Computed values

Calculations on orthorhombic TbNiAl2 (Cmcm) with r²SCAN yield a Tb 5d PDOS at EF (states/eV/Tb atom) of 0.63, a Ni 3d PDOS at EF (states/eV/Ni atom) of 0.26 and an Al 3p PDOS at EF (states/eV/Al atom) of 0.28.
With r²SCAN, we obtain for monoclinic Y6CN2S3 (C2/m) an Y 4d PDOS at EF (states/eV/Y atom) of 0.44, a C 2p PDOS at EF (states/eV/C atom) of 0.079, a N 2p PDOS at EF (states/eV/N atom) of 0.051 and a S 3p PDOS at EF (states/eV/S atom) of 0.059.
Calculations on hexagonal LaCo3Ga2 (P6/mmm) with r²SCAN yield a La 5d PDOS at EF (states/eV/La atom) of 0.39, a La 4f PDOS at EF (states/eV/La atom) of 0.076, a Co 3d PDOS at EF (states/eV/Co atom) of 0.93, a Ga 4s PDOS at EF (states/eV/Ga atom) of 0.028 and a Ga 4p PDOS at EF (states/eV/Ga atom) of 0.32.
With r²SCAN, we obtain for tetragonal BaRuSi (P4/nmm) a Ba 5d PDOS at EF (states/eV/Ba atom) of 0.54, a Ru 4d PDOS at EF (states/eV/Ru atom) of 0.41 and a Si 3p PDOS at EF (states/eV/Si atom) of 0.31.
Calculations on orthorhombic LaIr2Al10 (Cmcm) with r²SCAN yield a La 5d PDOS at EF (states/eV/La atom) of 0.64, a La 4f PDOS at EF (states/eV/La atom) of 0.11, an Ir 5d PDOS at EF (states/eV/Ir atom) of 0.27 and an Al 3p PDOS at EF (states/eV/Al atom) of 0.18.
With r²SCAN, we obtain for tetragonal Mg2Ir2AgZn5 (P4/mbm) an Ir 5d PDOS at EF (states/eV/Ir atom) of 0.25, an Ag 4d PDOS at EF (states/eV/Ag atom) of 0.030 and a Zn 3d PDOS at EF (states/eV/Zn atom) of 0.007.
With r²SCAN, we obtain for orthorhombic V4CrRu3 (Pmmm) a V 3d PDOS at EF (states/eV/V atom) of 1.10, a Cr 3d PDOS at EF (states/eV/Cr atom) of 0.25 and a Ru 4d PDOS at EF (states/eV/Ru atom) of 0.45.
Calculations on 1T-cobalt ditelluride with r²SCAN+rVV10 yield a Co 3d PDOS at EF (states/eV/Co atom) of 0.50, a Te 5s PDOS at EF (states/eV/Te atom) of 0.012 and a Te 5p PDOS at EF (states/eV/Te atom) of 0.38.
With r²SCAN, we obtain for hexagonal AuNbS2 (P63/mmc) an Au 5d PDOS at EF (states/eV/Au atom) of 0.005, a Nb 4d PDOS at EF (states/eV/Nb atom) of 0.12 and a S 3p PDOS at EF (states/eV/S atom) of 0.012.
Calculations on Sr5Au2Ge2 (Cmce) with r²SCAN yield a Sr 4d PDOS at EF (states/eV/Sr atom) of 0.62, an Au 5d PDOS at EF (states/eV/Au atom) of 0.022, a Ge 4s PDOS at EF (states/eV/Ge atom) of 0.029 and a Ge 4p PDOS at EF (states/eV/Ge atom) of 0.52.
Calculations on Sc4MgZn3 (P4/mmm) with r²SCAN yield a Sc 3d PDOS at EF (states/eV/Sc atom) of 1.26 and a Zn 3d PDOS at EF (states/eV/Zn atom) of 0.022.
With r²SCAN, we obtain for tetragonal FeNiP (P4/nmm) a Fe 3d PDOS at EF (states/eV/Fe atom) of 0.64, a Ni 3d PDOS at EF (states/eV/Ni atom) of 0.13 and a P 3p PDOS at EF (states/eV/P atom) of 0.049.